Calculated properties

Formula  System  Functional  Remark  Result
(0001) face of α-quartz SiO2 with 9.7 geminal silanols per nm², after 6.3 OH per nm² were substituted by Cl  1.44 nm² cell  r²SCAN+rVV10  a rebuilt layer, which a real surface needn't reach  average Bader atomic charge before the modification, for lifted surface Si bonded to 2 of the added Cl 3.35 e; mean Bader charge after the modification, lifted surface Si bonded to 2 Cl of the added atoms 3.22 e
initially adsorbate-free monoclinic WO3(001) after uptake of 0.9 HF per nm²  1.08 nm² cell  r²SCAN+rVV10  -  pre-modification mean Bader charge of surface W that becomes bonded to 1 added F 3.13 e; q_W from Bader analysis, averaged over surface W with 1 bonded added F, after modification 3.17 e; average backbond length to O before the modification for surface W bound to 1 of the added F (intact backbonds only) 1.851 Å; post-modification average W–O back-bond distance (unbroken bonds) at surface W sites with 1 added F 1.862 Å
Ge(110):H with one H on every top-layer Ge atom, after uptake of 0.7 HF per nm²  1.36 nm² cell  r²SCAN+rVV10  a rebuilt layer, which a real surface needn't reach  pre-modification mean Bader charge of surface Ge that becomes bonded to 1 added F 0.31 e; q_Ge from Bader analysis, averaged over surface Ge with 1 bonded added F, after modification 0.99 e; pre-modification average Ge–Ge back-bond distance (bonds that remain unbroken) at surface Ge sites that bind 1 added F 2.431 Å; mean bond distance from surface Ge carrying 1 added F to its back-bonded Ge neighbours, intact bonds, after modification 2.448 Å
initially clean α-MoO3(010) slab in which 3.1 oxygen atoms per nm² have each been exchanged for 2 Cl  1.29 nm² cell  r²SCAN+rVV10  a rebuilt layer, which a real surface needn't reach; the slab may be too thin  pre-modification mean Bader charge of surface Mo that becomes bonded to 1 added Cl 2.80 e; q_Mo from Bader analysis, averaged over surface Mo with 1 bonded added Cl, after modification 2.73 e; average backbond length to O before the modification for surface Mo bound to 1 of the added Cl (intact backbonds only) 1.953 Å; post-modification average Mo–O back-bond distance (unbroken bonds) at surface Mo sites with 1 added Cl 1.908 Å
clean GaAs(110) surface after uptake of 0.7 O atoms/nm²  1.35 nm² cell  r²SCAN+rVV10  a rebuilt layer, which a real surface needn't reach  pre-modification mean Bader charge of surface Ga that becomes bonded to 1 added O 0.69 e; q_Ga from Bader analysis, averaged over surface Ga with 1 bonded added O, after modification 0.97 e; average backbond length to As before the modification for surface Ga bound to 1 of the added O (intact backbonds only) 2.431 Å; post-modification average Ga–As back-bond distance (unbroken bonds) at surface Ga sites with 1 added O 2.535 Å
(010) surface of NiSi (indexed in Pnma with b as the shortest axis), initially clean, following adsorption of 28.3 oxygen atoms per nm²  1.13 nm² cell  r²SCAN+rVV10  a rebuilt layer, which a real surface needn't reach; r2SCAN+rVV10's magnetism here may be an artefact; the starting surface has a lower form  pre-modification mean Bader charge of surface Si that becomes bonded to 4 added O 0.28 e; q_Si from Bader analysis, averaged over surface Si with 4 bonded added O, after modification 3.35 e
clean HfN(100) surface after uptake of 14.7 F atoms/nm²  0.81 nm² cell  r²SCAN+rVV10  a rebuilt layer, which a real surface needn't reach; r2SCAN+rVV10's magnetism here may be an artefact  average Bader atomic charge before the modification, for lifted surface Hf bonded to 6 of the added F 2.04 e; mean Bader charge after the modification, lifted surface Hf bonded to 6 F of the added atoms 2.84 e; mean intact Hf–N back-bond length prior to modification for a raised surface Hf atom that binds 6 added F 2.263 Å; average length of the remaining back bonds to N on the modified surface, for lifted surface Hf binding 6 added F 2.543 Å
initially unpassivated molybdenum (211) surface with bromine adsorbed to an areal density of 2.1 atoms/nm²  0.97 nm² cell  r²SCAN+rVV10  its electronic state is in doubt; r2SCAN+rVV10's magnetism here may be an artefact  pre-modification mean Bader charge of surface Mo that becomes bonded to 1 added Br -0.16 e; q_Mo from Bader analysis, averaged over surface Mo with 1 bonded added Br, after modification 0.11 e; pre-modification average Mo–Mo back-bond distance (bonds that remain unbroken) at surface Mo sites that bind 1 added Br 2.644 Å; mean bond distance from surface Mo carrying 1 added Br to its back-bonded Mo neighbours, intact bonds, after modification 2.671 Å
GaN (0001) face bearing NH3 on one in four first-layer Ga atoms and NH2 on all the others, once it has adsorbed 5.7 HF/nm²  1.05 nm² cell  r²SCAN+rVV10  the polar slab has an unscreened field  pre-modification mean Bader charge of surface N that becomes bonded to 1 added H -1.30 e; q_N from Bader analysis, averaged over surface N with 1 bonded added H, after modification -1.31 e
H-adsorbed cubic TaN(100) (θ = 7.8 H/nm², initially adsorbate-free surface)  0.77 nm² cell  r²SCAN+rVV10  a rebuilt layer, which a real surface needn't reach; r2SCAN+rVV10's magnetism here may be an artefact; the starting surface has a lower form  pre-modification mean Bader charge of surface Ta that becomes bonded to 1 added H 1.90 e; q_Ta from Bader analysis, averaged over surface Ta with 1 bonded added H, after modification 1.79 e; average backbond length to N before the modification for surface Ta bound to 1 of the added H (intact backbonds only) 2.184 Å; post-modification average Ta–N back-bond distance (unbroken bonds) at surface Ta sites with 1 added H 2.212 Å
initially unpassivated silver (111) surface with fluorine adsorbed to an areal density of 13.9 atoms/nm²  0.86 nm² cell  r²SCAN+rVV10  a rebuilt layer, which a real surface needn't reach  average Bader atomic charge before the modification, for lifted surface Ag bonded to 3 of the added F -0.01 e; mean Bader charge after the modification, lifted surface Ag bonded to 3 F of the added atoms 0.56 e; Ag–Ag distance prior to modification, averaged over the intact back bonds of a lifted surface Ag that ends up bound to 3 added F 2.881 Å; avg. d(Ag–Ag) of intact backbonds after modification (lifted surface Ag bound to 3 added F) 2.963 Å
clean ZrN(100) surface after uptake of 1.2 F atoms/nm²  0.84 nm² cell  r²SCAN+rVV10  -  pre-modification mean Bader charge of surface Zr that becomes bonded to 1 added F 1.99 e; q_Zr from Bader analysis, averaged over surface Zr with 1 bonded added F, after modification 2.33 e; average backbond length to N before the modification for surface Zr bound to 1 of the added F (intact backbonds only) 2.268 Å; post-modification average Zr–N back-bond distance (unbroken bonds) at surface Zr sites with 1 added F 2.319 Å